| compound | case | functional | remark | result |
|---|---|---|---|---|
| In at the fcc Cu Σ7 (321)[-111] symmetric tilt GB | solute concentration at the boundary of 1 atom/0.96 nm² | r²SCAN | only its sign was checked against measurements | Rice-Wang strengthening energy per solute atom (positive = strengthening, negative = embrittling), solute in its most stable site on either fracture surface -0.56 eV; segregation-induced change in ideal work of fracture per unit area, solute at its most stable site on either fracture surface -0.09 J/m2 |
| S in hcp Ru at the symmetric tilt grain boundary with boundary plane (10-13) and rotation axis [1-210] | solute concentration at the boundary of 1 atom/0.67 nm² | r²SCAN | only its sign was checked against measurements; the host has moments that may be an artifact | change in ideal work of separation per segregant atom, Rice-Wang thermodynamic model, segregant remaining at its as-fractured site (negative if embrittling) -2.50 eV; change in work of separation per unit area (solute left in its as-cleaved position) -0.60 J/m2 |
| Ti_Hf at the (011) twin boundary in monoclinic HfO2 | charge state 0, one solute atom per 1.13 nm² | DD-PBE0 | not checked against measurements; the cut leaves faces that lie above the crystal's plain ones | Rice-Wang strengthening energy per solute atom (positive = strengthening, negative = embrittling), solute in its most stable site on either fracture surface -0.44 eV |
| W substitution for Cu at the (112)[1-10] symmetric tilt GB in CuAl2 (θ phase) | solute concentration at the boundary of 1 atom/0.83 nm² | r²SCAN | not checked against measurements; the fracture surfaces are metastable | Rice-Wang strengthening energy per solute atom (positive = strengthening, negative = embrittling), solute in its most stable site on either fracture surface 0.03 eV; segregation-induced change in ideal work of fracture per unit area, solute at its most stable site on either fracture surface 0.01 J/m2; ΔE_seg,surf vs substitutional site in bulk CuAl2, most stable site on either fracture surface, negative if bound -0.99 eV |
| Ta at the coincidence interface of Ir(111) with Ta-terminated WC-type TaN(0001) | one solute atom per 1.02 nm², matched at 16:13 surface cells, rotated by 13.9°, TaN strained by 2.7% and 2.7% | r²SCAN | this method missed its lab check; an idealized interface, with no sites tried inside the TaN; the host has moments that may be an artifact; the conductor would break within itself first | solute-induced change in the work of separation per solute atom in the Rice-Wang model, solute on the Ir side after fracture (negative = embrittling) -0.38 eV; solute-induced change in work of separation, with the solute on the Ir side after fracture -0.06 J/m2 |
| Pt at the coincidence interface of Ru(0001) with bcc Ta(110) | one solute atom per 0.76 nm², matched at 6:5 surface cells, rotated by 19.5°, Ta strained by 0.2% and -1.8% | RPBE | the same calculation in r2SCAN missed its lab check; an idealized interface, with no sites tried inside the Ta; the conductor would break within itself first | solute-induced change in the work of separation per solute atom in the Rice-Wang model, solute on the Ru side after fracture (negative = embrittling) -0.23 eV |
| S at the coincidence interface of Ru(0001) with N-terminated wurtzite AlN(000-1) | one solute atom per 0.76 nm², matched at 4:3 surface cells, rotated by 30°, AlN strained by 0.5% and 0.5% | r²SCAN | this method missed its lab check; an idealized interface, with no sites tried inside the AlN | solute-induced change in the work of separation per solute atom in the Rice-Wang model, solute on the Ru side after fracture (negative = embrittling) -2.41 eV; solute-induced change in work of separation, with the solute on the Ru side after fracture -0.51 J/m2 |
| O at the bcc W Σ13 (510)[001] symmetric tilt boundary | solute concentration at the boundary of 1 atom/0.77 nm² | RPBE | only its sign in r2SCAN was checked against measurements; the fracture surfaces are metastable | change in ideal work of separation per segregant atom, Rice-Wang thermodynamic model, segregant remaining at its as-fractured site (negative if embrittling) -1.86 eV |
| Co substituting for Si at the coincidence interface of tetragonal WSi2(110) with Si-terminated 3C-SiC(111) | 0.71 nm² of interface per solute atom, surface cell ratio 4:9, relative rotation 0.2°, residual SiC strain -1.7% / -2.5% | r²SCAN | this method missed its lab check; an idealized interface, with no sites tried inside the SiC; may not be fully relaxed; includes a transfer of charge that parted faces wouldn't have | Rice-Wang strengthening energy per solute atom (positive = strengthening, negative = embrittling), solute remaining on the SiC surface 1.26 eV; change in ideal work of separation per unit area on solute segregation, solute remaining on the SiC surface 0.28 J/m2 |
| Sn at the Ru(0001)/TiN(111) coincidence interface with N-terminated TiN | 1.01 nm² of interface per solute atom, surface cell ratio 16:13, relative rotation 13.9°, residual TiN strain 0.3% / 0.3% | r²SCAN | this method missed its lab check; an idealized interface, with no sites tried inside the TiN | solute-induced change in the work of separation per solute atom in the Rice-Wang model, solute on the Ru side after fracture (negative = embrittling) -2.17 eV; solute-induced change in work of separation, with the solute on the Ru side after fracture -0.34 J/m2 |
| Ru at the Σ9 (114)[1-10] symmetric tilt grain boundary in fcc Ir | one solute atom per 1.25 nm² | PBEsol | only its sign in r2SCAN was checked against measurements; the parted cell's thin grains changed as it relaxed | Rice-Wang strengthening energy per solute atom (positive = strengthening, negative = embrittling), solute in its most stable site on either fracture surface -0.10 eV |
| interstitial fluorine at the coincidence interface of B20-structure CoSi(001) and Ru(0001) | one impurity atom per 0.96 nm², near-coincidence match of 5:15 surface cells, in-plane rotation 11.6°, misfit accommodated by straining the ruthenium 2.5% and -1.4% | r²SCAN | this method missed its lab check; an idealized interface, with no sites tried inside the Ru; r2SCAN probably overstates its magnetism; may not be fully relaxed; the host has moments that may be an artifact; the interface was relaxed in a higher electronic state; the conductor would break within itself first | solute-induced change in the work of separation per solute atom in the Rice-Wang model, solute on the Ru side after fracture (negative = embrittling) -2.96 eV; solute-induced change in work of separation, with the solute on the Ru side after fracture -0.49 J/m2 |